NiAl(110) surface carrying 4.3 adsorbed hydrogen atoms per nm², with no adsorbates beforehand, reaction 1/2 H2(g) → H(surface), 0.92 nm² surface cell by RPBE//r2SCAN+rVV10 (remark: r2SCAN+rVV10 missed its lab check) => mean reaction energy (from zero up to this coverage) -0.17 eV, mean reaction energy (from 1.1 per nm² up to this coverage) -0.17 eV
GaN(0001) surface with 3/4 ML OH and 1/4 ML H₂O atop Ga, after substitution of F for 5.7 OH per nm², reaction OH(surface) + 1/2 F2(g) → F(surface) + 1/2 O2(g) + 1/2 H2(g), 1.05 nm² surface cell by r2SCAN+rVV10 (remark: not checked against measurements; the polar slab has an unscreened field; the starting surface has a lower form) => mean reaction energy (from zero up to this coverage) -0.60 eV
hydroxylated monoclinic HfO2(001), with 7.6 bridging OH per nm², after replacing 3.8 OH per nm² by Br, reaction OH(surface) + 1/2 Br2(g) → Br(surface) + 1/2 O2(g) + 1/2 H2(g), 1.05 nm² cell by rev-vdW-DF2//r2SCAN+rVV10 (remark: not checked against measurements) => mean reaction energy (from zero up to this coverage) 1.98 eV
H adsorbed on clean Cu(100), coverage 11.8 nm⁻², reaction H(g) → H(surface), 1.01 nm² surface cell by RPBE//r2SCAN+rVV10 (remark: r2SCAN+rVV10 missed its lab check) => mean reaction energy (from zero up to this coverage) -2.31 eV
initially unmodified, bare monoclinic ZrO₂(1̄11) in which 6.8 O per square nanometre have each given way to 2 Cl, reaction O(surface) + 2 HCl(g) → 2 Cl(surface) + H2O(g), 1.33 nm² surface cell by HSE06//r2SCAN+rVV10 (remark: not checked against measurements; a rebuilt layer, which a real surface needn't reach) => mean reaction energy (from zero up to this coverage) -0.66 eV, mean reaction energy (from 5.3 per nm² up to this coverage) 0.25 eV
initially bare Mo(100), after adsorbing 5.1 F per nm², reaction F(g) → F(surface), 0.79 nm² cell by rev-vdW-DF2//r2SCAN+rVV10 (remark: r2SCAN+rVV10 missed its lab check; r2SCAN+rVV10's magnetism here may be an artefact) => mean reaction energy (from zero up to this coverage) -5.51 eV
Br adsorbed on clean Ge(100)-p(2×2) with tilted dimers, 9.4 atoms/nm², reaction 1/2 Br2(g) → Br(surface), 1.28 nm² surface cell by HSE06//r2SCAN+rVV10 (remark: r2SCAN+rVV10 missed its lab check on metals; a rebuilt layer, which a real surface needn't reach) => mean reaction energy (from zero up to this coverage) -1.33 eV, mean reaction energy (from 7.8 per nm² up to this coverage) -0.78 eV
hydroxylated β-Ga₂O₃(010) (initially 5.8 terminal and 5.8 bridging OH/nm²) with 8.7 OH/nm² replaced by Cl, reaction OH(surface) + 1/2 Cl2(g) → Cl(surface) + 1/2 O2(g) + 1/2 H2(g), 1.37 nm² surface cell by RPBE//r2SCAN+rVV10 (remark: not checked against measurements; a rebuilt layer, which a real surface needn't reach) => mean reaction energy (from zero up to this coverage) 1.28 eV
initially bare Si0.5Ge0.5(100), with buckled dimers (p(2×2)), after adsorbing 13.1 F per nm², reaction HF(g) → F(surface) + 1/2 H2(g), 1.23 nm² cell by RPBE//r2SCAN+rVV10 (remark: r2SCAN+rVV10 missed its lab check on metals; a rebuilt layer, which a real surface needn't reach; one random arrangement of the alloy) => mean reaction energy (from zero up to this coverage) -1.22 eV
Cl-substituted hydroxylated MgO(111) (13.1 bridging OH/nm² before substitution, 6.6 OH/nm² replaced), reaction OH(surface) + 1/2 Cl2(g) → Cl(surface) + 1/2 O2(g) + 1/2 H2(g), 0.92 nm² surface cell by rev-vdW-DF2//r2SCAN+rVV10 (remark: not checked against measurements) => mean reaction energy (from zero up to this coverage) 1.75 eV
Br adsorbed on clean Al(110), coverage 2.2 nm⁻², reaction HBr(g) → Br(surface) + 1/2 H2(g), 0.90 nm² surface cell by rev-vdW-DF2//r2SCAN+rVV10 (remark: r2SCAN+rVV10 missed its lab check) => mean reaction energy (from zero up to this coverage) -1.57 eV
amorphous InGaZnO₄ with 0.9 S-for-O substitutions per nm² on its originally clean surface, reaction O(surface) + 1/2 S2(g) → S(surface) + 1/2 O2(g), 1.16 nm² surface cell by RPBE//r2SCAN+rVV10 (remark: not checked against measurements; one patch of a glass that a learned potential made) => mean reaction energy (from zero up to this coverage) 0.23 eV
OH-terminated α-cristobalite SiO₂(101) (4.9 single Si-OH per nm²) after uptake of 3.7 HCl per nm², reaction HCl(g) → HCl(surface, split or whole), 1.63 nm² surface cell by r2SCAN+rVV10 (remark: not checked against measurements) => mean reaction energy (from zero up to this coverage) -0.54 eV, mean reaction energy (from 2.5 per nm² up to this coverage) -0.54 eV
Br adsorbed on clean Si(100)-p(2×2) with tilted dimers, 8.5 atoms/nm², reaction HBr(g) → Br(surface) + 1/2 H2(g), 1.18 nm² surface cell by rev-vdW-DF2//r2SCAN+rVV10 (remark: r2SCAN+rVV10 missed its lab check on metals; a rebuilt layer, which a real surface needn't reach) => mean reaction energy (from zero up to this coverage) -1.39 eV
initially bare TiN(100), after adsorbing 22.4 H per nm², reaction 1/2 H2(g) → H(surface), 0.71 nm² cell by rev-vdW-DF2//r2SCAN+rVV10 (remark: not checked against measurements; a rebuilt layer, which a real surface needn't reach) => mean reaction energy (from zero up to this coverage) 0.06 eV, mean reaction energy (from 16.8 per nm² up to this coverage) 0.10 eV
AlN(0001) surface with 3/4 ML NH₂ and 1/4 ML NH₃ atop Al, after substitution of Br for 9.0 NH₂ per nm², reaction NH2(surface) + HBr(g) → Br(surface) + NH3(g), 1.00 nm² surface cell by HSE06//r2SCAN+rVV10 (remark: not checked against measurements; a rebuilt layer, which a real surface needn't reach; the polar slab has an unscreened field) => mean reaction energy (from zero up to this coverage) -0.44 eV, mean reaction energy (from 6.0 per nm² up to this coverage) 0.06 eV
rearranged form of amorphous Si3N4 with F and NH, after replacing 2.6 N per nm² by 3 F each, reaction N(surface) + 3 HF(g) → 3 F(surface) + NH3(g), 1.16 nm² surface cell by RPBE//r2SCAN+rVV10 (remark: not checked against measurements; a rebuilt layer, which a real surface needn't reach; its edge-sharing tetrahedra may be unusually reactive; one patch of a glass that a learned potential made) => mean reaction energy (from zero up to this coverage) -3.44 eV, mean reaction energy (from 1.7 per nm² up to this coverage) -2.86 eV
hydroxylated wz-ZnO(0001) with a bridging OH density of 5.6 nm⁻², after 0.9 nm⁻² of the OH were replaced by Cl, reaction OH(surface) + HCl(g) → Cl(surface) + H2O(g), 1.08 nm² surface cell by HSE06//r2SCAN+rVV10 (remark: not checked against measurements; a rebuilt layer, which a real surface needn't reach; the polar slab has an unscreened field) => mean reaction energy (from zero up to this coverage) -1.23 eV
OH-covered anatase TiO₂(001) with 4.7 nm⁻² on-top OH, after one-for-one Br-for-OH exchange of 1.6 OH nm⁻², reaction OH(surface) + HBr(g) → Br(surface) + H2O(g), 1.28 nm² surface cell by HSE06//r2SCAN+rVV10 (remark: not checked against measurements; a rebuilt layer, which a real surface needn't reach) => mean reaction energy (from zero up to this coverage) -0.02 eV, mean reaction energy (from 0.8 per nm² up to this coverage) 0.04 eV
Cl adsorbed on clean Pt(111), coverage 7.5 nm⁻², reaction HCl(g) → Cl(surface) + 1/2 H2(g), 0.80 nm² surface cell by RPBE//r2SCAN+rVV10 (remark: r2SCAN+rVV10 missed its lab check; r2SCAN+rVV10's magnetism here may be an artefact) => mean reaction energy (from zero up to this coverage) 0.17 eV
hydroxylated α-Al₂O₃(0001) at 15.3 bridging OH per 100 Å², after replacing 0.7 OH per 100 Å² by Cl, reaction OH(surface) + HCl(g) → Cl(surface) + H2O(g), 1.37 nm² surface cell by RPBE//r2SCAN+rVV10 (remark: not checked against measurements) => mean reaction energy (from zero up to this coverage) 0.35 eV
Ru(0001)-(2×2)-O (0.25 ML, hcp sites) after adsorption of 11.9 Cl/nm², reaction 1/2 Cl2(g) → Cl(surface), 1.01 nm² surface cell by RPBE//r2SCAN+rVV10 (remark: r2SCAN+rVV10 missed its lab check; a rebuilt layer, which a real surface needn't reach) => mean reaction energy (from zero up to this coverage) -0.76 eV, mean reaction energy (from 7.9 per nm² up to this coverage) 0.21 eV
surface formed by adsorbing 3.5 F per nm² on clean NiSi(010) (Miller indices in the Pnma cell whose shortest axis is b), reaction 1/2 F2(g) → F(surface), 1.13 nm² surface cell by r2SCAN+rVV10 (remark: not checked against measurements; the starting surface has a lower form) => mean reaction energy (from zero up to this coverage) -4.66 eV, mean reaction energy (from 0.9 per nm² up to this coverage) -4.65 eV
Br adsorbed on clean Ag(100), coverage 18.1 nm⁻², reaction 1/2 Br2(g) → Br(surface), 1.33 nm² surface cell by rev-vdW-DF2//r2SCAN+rVV10 (remark: r2SCAN+rVV10 missed its lab check; a rebuilt layer, which a real surface needn't reach) => mean reaction energy (from zero up to this coverage) -1.16 eV, mean reaction energy (from 12.0 per nm² up to this coverage) -1.03 eV